SrIn2S4 (space group Fddd), In on S's site, site 32h at 0.02 -0.0 0.66 by DD-RSH-CAM (remark: further charges may be stable) -> (+3/+1) defect level above the top of the valence band 1.66 eV, (+3/+1) defect level below the bottom of the conduction band 2.17 eV, (+1/0) defect level above the top of the valence band 2.87 eV, (+1/0) defect level below the bottom of the conduction band 0.95 eV, (0/−1) defect level above the top of the valence band 3.00 eV, (0/−1) defect level below the bottom of the conduction band 0.83 eV
Sr2Mg3Cu2 (space group C2/m), (20-1) face, outermost layer 2 Sr, subsurface Mg by r2SCAN -> work function 2.77 eV
Ba4Mg(CN2)4F2 (space group P21/c), (001) face, outermost layer BaN2, subsurface C, from the bulk band edges by HSE06 -> ionization energy 4.94 eV
Ca2Ga2O2Se3 (space group P-3m1) by r²SCAN+rVV10 -> relaxation strain of the exfoliated layer 0.0 %, basal spacing of the crystal 14.81 Å, shortest interlayer contact 3.98 Å
alpha-Al2O3 (space group R-3c), Ge on Al's site next to a vacancy of O by r2SCAN (remark: Ge_Al–v_O can rearrange into a lower defect) -> (+3/+1) defect level above the top of the valence band 1.47 eV, (+1/0) defect level above the top of the valence band 4.87 eV, (0/−1) defect level above the top of the valence band 5.28 eV, (−1/−2) defect level above the top of the valence band 5.84 eV
BaGd2O4 (space group Fd-3m) by r2SCAN -> total magnetic moment per atom 0.00 μ_B/atom
As2OS2 (space group P1) by r²SCAN+rVV10 -> exfoliation energy 19.4 meV/Å^2, E_exfoliation 81 meV atom⁻¹, monolayer ionization energy 5.81 eV, χ (monolayer) 3.75 eV, layer thickness z_max − z_min from atomic coordinates 3.15 Å
aluminum nitride, boron–lithium defect pair (B_Al–Li_Al) by HSE06 (remark: the host may rearrange around B_Al–Li_Al(+1)) -> (+1/0) defect level above the top of the valence band 0.65 eV, (+1/0) defect level below the bottom of the conduction band 4.94 eV